Calculated properties

With SG4, we obtain for trigonal Pb3Hg5S6Se2 [#156] a ΔHf of -0.17 eV/atom.
Calculations on rhombohedral KIrSe2 [#160] with r2SCAN yield a ΔHf of -0.77 eV/atom.
Calculations on cubic Mn2FeGe [#216] with HSE06 (remark: doubtful) yield a ΔHf of 0.16 eV/atom.
With r2SCAN, we obtain for rhombohedral In3Al2P2As3 [#160] a ΔHf of -0.47 eV/atom.
Calculations on trigonal ZrVSe3Te [#156] with HSE06 (remark: doubtful: it includes the strain energy of another functional's geometry) yield a ΔHf of -1.12 eV/atom.
Calculations on tetragonal Ag2CuAsSe4 [#82] with r2SCAN+D3(BJ) yield a ΔHf of -0.11 eV/atom.
Calculations on KAg3SnSe4 [P-43m] with GAM yield a ΔHf of -0.31 eV/atom.
With r2SCAN+SOC, we obtain for trigonal ordered Sn0.125Si0.375Ge0.5 [#156] a ΔHf of 0.08 eV/atom.
With r2SCAN+SOC, we obtain for monoclinic ordered Zr0.5Ti0.5V5 [#12] a ΔHf of 0.11 eV/atom.
Calculations on monoclinic Li2Tl2STe2Se [#5] with LDA (remark: doubtful: it includes the strain energy of another functional's geometry) yield a ΔHf of -0.52 eV/atom.
With rVV10, we obtain for trigonal TaZr2S6 [#164] a ΔHf of -1.48 eV/atom.
With PET-MAD-S 1.6 (machine-learned potential), we obtain for orthorhombic HfWGa [#74] a ΔHf of -0.24 eV/atom.
Calculations on trigonal WTi5N3 [#156] with HSE06 yield a ΔHf of -1.12 eV/atom.
With r2SCAN, we obtain for tetragonal Ca2Zn2OSe2F2 [#139] a ΔHf of -2.34 eV/atom.
With WC, we obtain for monoclinic CdZn2SSe2 [#8] (remark: doubtful: it includes the strain energy of another functional's geometry) a ΔHf of -0.68 eV/atom.
Calculations on triclinic NaInP2Se3S3 [#1] with LDA (remark: doubtful: it includes the strain energy of another functional's geometry) yield a ΔHf of -0.49 eV/atom.
With HSE06, we obtain for trigonal Ba3Cu2Cd2As4 [#164] a ΔHf of -0.85 eV/atom.
With rev-vdW-DF2, we obtain for BaAg2HfS4 [I222] a ΔHf of -1.26 eV/atom.
With LDA, we obtain for trigonal CuPd2In3 [#164] a ΔHf of -0.33 eV/atom.
Calculations on orthorhombic In3ScAl2Sb6 [#25] with SevenNet-0 (machine-learned potential) yield a ΔHf of -0.19 eV/atom.
Calculations on Ba2AuN [R3m] with PBEsol yield a ΔHf of -0.55 eV/atom.
With WC, we obtain for monoclinic Pb4SSe2Te [#12] (remark: doubtful: it includes the strain energy of another functional's geometry) a ΔHf of -0.47 eV/atom.
Calculations on tetragonal TaNbRu [#107] with RPA@r2SCAN yield a ΔHf of -0.27 eV/atom.
Calculations on monoclinic PrGaSe2 [#6] with mBEEF (remark: doubtful: it includes the strain energy of another functional's geometry) yield a ΔHf of -1.41 eV/atom.